DFT results

## wurtzite AlN with Ca on 18.8% of the cation sites and compensating vacancies on 6.25% of the N sites, zero stress, single Al39Ca9N45 SQS, monodomain state
hybrid DFT (HSE06) results
remark: the same calculation in r2SCAN+rVV10 missed its lab check
d33: 8.5 pm/V
d31: -3.4 pm/V
d15: -3.4 pm/V
clamped-film piezoelectric coefficient d33,f along c: 5.58 pm/V

## wurtzite-phase Zn0.67Mg0.33O in which selenium occupies 2.08% of the anion positions, zero stress, single Zn32Mg16O47Se SQS, monodomain state
DFT (LDA) results
remark: the same calculation in r2SCAN+rVV10 missed its lab check
d33: 15.3 pm/V
d31: -7.1 pm/V
d15: -11.7 pm/V
clamped-film piezoelectric coefficient d33,f along c: 7.46 pm/V

## Y–Ti co-doped polar o-phase Hf0.5Zr0.5O2 (Pca2_1) with Y on 6.25% and Ti on 3.12% of cation sites, compensated by vacancies on 1.56% of O sites, fully relaxed (zero stress), one Zr15Hf14Y2TiO63 SQS realization, single ferroelectric domain, Voigt axes 1 ∥ long lattice vector and 3 ∥ P counted from fluorite
DFT (LDA) results
remark: not checked against measurements
d33: -2.5 pm/V
d31: -0.3 pm/V
d32: -2.3 pm/V
d15: -0.7 pm/V
d24: 10.0 pm/V
clamped-film piezoelectric coefficient d33,f along c: -3.41 pm/V

## vacancy-compensated 12.5 cation% La-doped ZrO2 in the polar Pca21 structure (3.12% of O sites vacant, layer-by-layer dopant filling of adjoining cation planes stacked along a), mechanically free, Zr28La4O62 cell, monodomain, long axis as 1, polarization as 3, sign of P taken from the fluorite reference
r2SCAN+rVV10 results
remark: not checked against measurements; a more distorted form of the stress-free polar phase is lower
d33: -0.5 pm/V
d31: 0.5 pm/V
d32: -8.0 pm/V
d15: -2.4 pm/V
d24: 6.3 pm/V
clamped-film piezoelectric coefficient d33,f along c: -2.61 pm/V

## Zn-Sn co-doped wurtzite AlN with 12.5% Zn and 12.5% Sn on the cation sites, zero stress, single Al36Zn6Sn6N48 SQS, monodomain state
DFT (r2SCAN) results
remark: the same calculation in r2SCAN+rVV10 missed its lab check
d33: 5.5 pm/V
d31: -2.4 pm/V
d15: -3.4 pm/V
clamped-film piezoelectric coefficient d33,f along c: 4.08 pm/V

## Ge-doped wurtzite AlN with Ge on 18.8% of cation sites and charge-compensating vacancies on 6.25% of cation sites, zero stress, single Al36Ge9N48 SQS, monodomain state
hybrid DFT (HSE06) results
remark: the same calculation in r2SCAN+rVV10 missed its lab check
d33: 5.8 pm/V
d31: -2.4 pm/V
d15: -2.9 pm/V
clamped-film piezoelectric coefficient d33,f along c: 4.42 pm/V

## polar o-Hf0.75Zr0.25O2 with 6.25% of the cations replaced by Sr and 3.12% of the O sites left vacant as compensation, fully relaxed (zero stress), one Hf23Zr7Sr2O62 SQS realization, single ferroelectric domain, Voigt axes 1 ∥ long lattice vector and 3 ∥ P counted from fluorite
DFT (r2SCAN) results
remark: not checked against measurements
d33: -1.8 pm/V
d31: -2.4 pm/V
d32: -3.3 pm/V
d15: -4.7 pm/V
d24: 5.5 pm/V
clamped-film piezoelectric coefficient d33,f along c: -3.61 pm/V

## wurtzite AlN with Sc on 16.7% of the cation sites, with the dopants confined to every second basal plane, stress-free, Al40Sc8N48 cell, single domain
DFT (r2SCAN) results
d33: 8.5 pm/V
d31: -3.3 pm/V
d15: -2.7 pm/V
clamped-film piezoelectric coefficient d33,f along c: 5.85 pm/V

## o-Hf0.5Zr0.5O2 (Pca2₁, polar), fully relaxed (zero stress), one Hf16Zr16O64 SQS realization, single ferroelectric domain, Voigt axes 1 ∥ long lattice vector and 3 ∥ P counted from fluorite
r2SCAN+rVV10 results
remark: not checked against measurements
d33: -2.4 pm/V
d31: -2.4 pm/V
d32: -2.4 pm/V
d15: -2.5 pm/V
d24: 7.3 pm/V
clamped-film piezoelectric coefficient d33,f along c: -3.88 pm/V

## wurtzite GaN alloyed with B at 2.08% of the cation sites, zero stress, single Ga47BN48 SQS, monodomain state
DFT (PBEsol) results
remark: the same calculation in r2SCAN+rVV10 missed its lab check
d33: 2.6 pm/V
d31: -1.4 pm/V
d15: -3.0 pm/V
clamped-film piezoelectric coefficient d33,f along c: 1.89 pm/V

## wurtzite AlN alloyed with Sc at 16.7% of the cation sites, zero stress, single Al40Sc8N48 SQS, monodomain state
DFT (r2SCAN) results
d33: 9.9 pm/V
d31: -3.8 pm/V
d15: -2.4 pm/V
clamped-film piezoelectric coefficient d33,f along c: 6.71 pm/V

## wurtzite GaN with As on 8.33% of the anion sites, stress-free, Ga48N44As4 cell, single domain
r2SCAN+rVV10 results
remark: this method missed its lab check
d33: 2.7 pm/V
d31: -1.3 pm/V
d15: -2.8 pm/V
clamped-film piezoelectric coefficient d33,f along c: 2.07 pm/V

## polar o-ZrO2 with 18.8% of the cations replaced by Yb and 4.69% of the O sites left vacant as compensation, fully relaxed (zero stress), one Zr26Yb6O61 SQS realization, single ferroelectric domain, Voigt axes 1 ∥ long lattice vector and 3 ∥ P counted from fluorite
hybrid DFT (HSE06) results
remark: not checked against measurements; the polar phase is strongly distorted; functionals disagree widely
d33: 1.7 pm/V
clamped-film piezoelectric coefficient d33,f along c: 0.84 pm/V

## Lu,Ta-codoped polar orthorhombic HfO2 (Pca2₁) with 6.25% Lu and 6.25% Ta on the cation sites, fully relaxed (zero stress), one Hf28Lu2Ta2O64 SQS realization, single ferroelectric domain, Voigt axes 1 ∥ long lattice vector and 3 ∥ P counted from fluorite
hybrid DFT (HSE06) results
remark: not checked against measurements
d33: -1.6 pm/V
d31: -4.3 pm/V
d32: -1.4 pm/V
d15: -3.5 pm/V
d24: 5.8 pm/V
clamped-film piezoelectric coefficient d33,f along c: -3.17 pm/V

## wurtzite GaN with Be on 8.33% of the cation sites and Ti on 8.33% of the cation sites, stress-free, one quasi-random Ga40Be4Ti4N48 cell, single domain
DFT (r2SCAN) results
remark: the same calculation in r2SCAN+rVV10 missed its lab check
d33: 2.6 pm/V
d31: -1.2 pm/V
d15: -2.0 pm/V
clamped-film piezoelectric coefficient d33,f along c: 1.92 pm/V

## Mg-W co-doped wurtzite AlN with 25% Mg and 8.33% W on the cation sites, zero stress, single Al32Mg12W4N48 SQS, monodomain state
DFT (r2SCAN) results
remark: the same calculation in r2SCAN+rVV10 missed its lab check
d33: 10.0 pm/V
d31: -3.7 pm/V
d15: -2.8 pm/V
clamped-film piezoelectric coefficient d33,f along c: 7.03 pm/V

## polar o-ZrO2 with 6.25% of the cations replaced by K and 4.69% of the O sites left vacant as compensation, fully relaxed (zero stress), one Zr30K2O61 SQS realization, single ferroelectric domain, Voigt axes 1 ∥ long lattice vector and 3 ∥ P counted from fluorite
r2SCAN+rVV10 results
remark: not checked against measurements; a more distorted form of the stress-free polar phase is lower
d33: -2.1 pm/V
d31: -1.2 pm/V
d32: -5.0 pm/V
d15: -2.7 pm/V
d24: 6.4 pm/V
clamped-film piezoelectric coefficient d33,f along c: -4.12 pm/V

## polar orthorhombic (Pca21) Hf0.5Zr0.5O2 with Si on 6.25% of the cation sites and uncompensated vacancies on 1.56% of the O sites, stress-free, one quasi-random Hf15Zr15Si2O63 cell, single domain, axis 1 the long one and 3 along the polarization as counted from fluorite
hybrid DFT (HSE06) results
remark: not checked against measurements; the polar phase is strongly distorted; uncertain, as one strain is very soft
d33: -14.0 pm/V
d31: -22.4 pm/V
d32: -3.9 pm/V
d15: -105.4 pm/V
d24: 5.7 pm/V

## wurtzite GaN with Zn on 25% of the cation sites and Hf on 25% of the cation sites, stress-free, one quasi-random Ga24Zn12Hf12N48 cell, single domain
DFT (r2SCAN) results
remark: the same calculation in r2SCAN+rVV10 missed its lab check
d33: 18.4 pm/V
d31: -6.6 pm/V
d15: -3.3 pm/V
clamped-film piezoelectric coefficient d33,f along c: 11.00 pm/V

## wurtzite GaN alloyed with Sc at 58.3% of the cation sites, zero stress, single Sc28Ga20N48 SQS, monodomain state
DFT (PBEsol) results
remark: the same calculation in r2SCAN+rVV10 missed its lab check; uncertain, as one strain is very soft
d33: 157.4 pm/V
d31: -50.1 pm/V
d15: -1.1 pm/V

## wurtzite-type Al0.75Sc0.25N with charge-balanced vacancy concentrations of 4.17% on the cation sublattice and 4.17% on the N sublattice, zero stress, single Al34Sc12N46 SQS, monodomain state
DFT (LDA) results
d33: 33.6 pm/V
d31: -10.3 pm/V
d15: -2.0 pm/V
clamped-film piezoelectric coefficient d33,f along c: 18.86 pm/V

## polar orthorhombic (Pca21) HfO2 with Sc on 3.12% of the cation sites and Nb on 3.12% of the cation sites, stress-free, one quasi-random Hf30ScNbO64 cell, single domain, axis 1 the long one and 3 along the polarization as counted from fluorite
DFT (r2SCAN) results
remark: not checked against measurements
d33: -1.5 pm/V
d31: -4.1 pm/V
d32: -1.8 pm/V
d15: -3.5 pm/V
d24: 6.8 pm/V
clamped-film piezoelectric coefficient d33,f along c: -3.14 pm/V

## wurtzite Zn0.67Mg0.33O with Ga on 12.5% of the cation sites and compensating vacancies on 6.25% of the cation sites, stress-free, one quasi-random Zn23Mg16Ga6O48 cell, single domain
DFT (r2SCAN) results
remark: the same calculation in r2SCAN+rVV10 missed its lab check
d33: 24.3 pm/V
d31: -9.8 pm/V
d15: -9.5 pm/V
clamped-film piezoelectric coefficient d33,f along c: 11.61 pm/V

## Li-Ti co-doped wurtzite GaN with 12.5% Li and 25% Ti on the cation sites, zero stress, single Ga30Ti12Li6N48 SQS, monodomain state
DFT (LDA) results
remark: the same calculation in r2SCAN+rVV10 missed its lab check; functionals disagree widely
d33: 10.6 pm/V
clamped-film piezoelectric coefficient d33,f along c: 6.75 pm/V